LDA predicts that monoclinic InGa₂S₂Se (space group Cm, #8) has a hole mass (harmonic mean over directions) of 0.658 m_e.

SCAN+rVV10 predicts that BaSr2CaSe4 (space group Cmmm) has a hole mass (harmonic mean over directions) of 0.464 m_e and an energy of mixing from Ba3CaSe4 and Sr3CaSe4 in the Cmmm structure of -3.552 meV/atom.

PBEsol gives rhombohedral YCoH₆ (space group R3̄m, #166) a hole mass (harmonic mean over directions) of 0.331 m_e, a shear modulus (Hill average) of 57.89 GPa, a Young's modulus (Hill average) of 142.7 GPa, an elastic constant C11 of 190.8 GPa and an elastic constant C12 of 49.31 GPa.

r²SCAN gives trigonal SrMn₂Cl₆ (space group P3̄1m, #162) a hole mass (harmonic mean over directions) of 2.117 m_e.

PBEsol gives rhombohedral SrZnC₂O₆ (space group R3̄, #148) a hole mass (harmonic mean over directions) of 2.517 m_e, a shear modulus (Hill average) of 31.37 GPa, a Young's modulus (Hill average) of 84.65 GPa, an elastic constant C11 of 177.2 GPa and an elastic constant C12 of 87.96 GPa.

r²SCAN gives cubic Fr₂TlGaCl₆ (space group Fm3̄m, #225) a hole mass (harmonic mean over directions) of 0.766 m_e.

PBEsol gives Cd5HgZn2Te8 (space group P3m1) a hole mass (harmonic mean over directions) of 0.129 m_e, a shear modulus (Hill average) of 15.10 GPa, a Young's modulus (Hill average) of 40.53 GPa, an elastic constant C11 of 62.71 GPa and an elastic constant C12 of 33.82 GPa.

HLE17 predicts that half-Heusler TaPtGa has a hole mass (harmonic mean over directions) of 0.143 m_e.

r²SCAN predicts that Rb2Ra2SO2 (space group C2/m) (remark: doubtful) has a hole mass (harmonic mean over directions) of 1.246 m_e.

TASK predicts that trigonal Au₂TiF₆ (space group P3̄1m, #162) (remark: doubtful) has a hole mass (harmonic mean over directions) of 2.970 m_e.

OFR2 predicts that orthorhombic Cs₂PtS₂ (space group Immm, #71) has a hole mass (harmonic mean over directions) of 1.102 m_e.

r²SCAN gives Sr2SbBr (space group R-3m) a hole mass (harmonic mean over directions) of 0.546 m_e.

TASK predicts that Li5CuO4 (space group C2/m) (remark: doubtful) has a hole mass (harmonic mean over directions) of 3.183 m_e.

HSE06+D3(BJ) gives monoclinic Al₃GaTeSe₂S (space group Pm, #6) a hole mass (harmonic mean over directions) of 0.410 m_e, a shear modulus (Hill average) of 20.67 GPa, a Young's modulus (Hill average) of 51.75 GPa, a highest zone-centre vibration of the computed cell of 467.8 cm⁻¹, an energy of mixing from Ga4TeSe2S and Al4TeSe2S in the Pm structure of -14.85 meV/atom and a Poisson's ratio (Hill average) of 0.252.

N12 predicts that orthorhombic K₂PtS₂ (space group Cmc2₁, #36) (remark: doubtful) has a hole mass (harmonic mean over directions) of 2.085 m_e.

PBEsol predicts that monoclinic InGaB₄N₆ (space group Cm, #8) (remark: doubtful) has a hole mass (harmonic mean over directions) of 0.961 m_e.

r2SCAN+D3(BJ)-ATM gives Sr6Bi3I2Br (space group C2/m) a hole mass (harmonic mean over directions) of 0.437 m_e, a highest zone-centre vibration of the computed cell of 136.1 cm⁻¹ and an energy of mixing from Sr2BiI and Sr2BiBr in the R-3m structure of 4.538 meV/atom.

PBEsol gives rhombohedral MgSc₂SiO₆ (space group R3̄, #148) (remark: doubtful) a hole mass (harmonic mean over directions) of 2.395 m_e.

SOGGA gives orthorhombic AlInGaAsP₂ (space group C222₁, #20) a hole mass (harmonic mean over directions) of 0.218 m_e, a shear modulus (Hill average) of 38.93 GPa, a Young's modulus (Hill average) of 99.80 GPa, a highest zone-centre vibration of the computed cell of 424.0 cm⁻¹, an energy of mixing from In2GaAsP2 and Al2GaAsP2 in the I-4m2 structure of -1.383 meV/atom and a Poisson's ratio (Hill average) of 0.282.

r²SCAN predicts that tetragonal Y₂VSbO₈ (space group I4̄m2, #119) has a hole mass (harmonic mean over directions) of 4.164 m_e.

rVV10 gives monoclinic Si₂STe₃ (space group Cm, #8) (remark: doubtful: the gap is so narrow that the bands may be inverted) a hole mass (harmonic mean over directions) of 1.233 m_e.

r²SCAN predicts that tetragonal Ba₃BN₃ (space group P4/mmm, #123) (remark: doubtful) has a hole mass (harmonic mean over directions) of 0.574 m_e.

TASK gives orthorhombic K₂Au₂Se₃S (space group Amm2, #38) a hole mass (harmonic mean over directions) of 1.711 m_e.

GLLB-SC gives tetragonal MgTl₂SiSe₄ (space group I4̄2m, #121) a hole mass (harmonic mean over directions) of 0.699 m_e.

MVS predicts that trigonal AgLiZnTe₂ (space group P3m1, #156) has a hole mass (harmonic mean over directions) of 0.393 m_e.

HSE12s gives CaPdF6 (space group Fm-3m) (remark: doubtful) a hole mass (harmonic mean over directions) of 4.495 m_e.

LDA predicts that triclinic Sn₇PbO₁₂ (space group P1, #1) has a hole mass (harmonic mean over directions) of 1.187 m_e.

LDA predicts that orthorhombic Ga₄CO₄ (space group Cmc2₁, #36) (remark: doubtful) has a hole mass (harmonic mean over directions) of 0.782 m_e.

AM05 predicts that trigonal CdZn₇S₅Se₃ (space group P3m1, #156) has a hole mass (harmonic mean over directions) of 0.451 m_e.

PBEsol gives orthorhombic Si₂GeS₆ (space group Fdd2, #43) (remark: doubtful) a hole mass (harmonic mean over directions) of 1.641 m_e.

GLLB-SC gives orthorhombic Zr₂TiPt₃GeSi₂ (space group Imm2, #44) a hole mass (harmonic mean over directions) of 0.515 m_e.

PBEsol+D3(BJ) predicts that triclinic KGaGeSeS₃ (space group P1, #1) has a hole mass (harmonic mean over directions) of 1.861 m_e and an energy of mixing from KGaGeS4 and KGaGeSe4 in the I-4 structure of 1.478 meV/atom.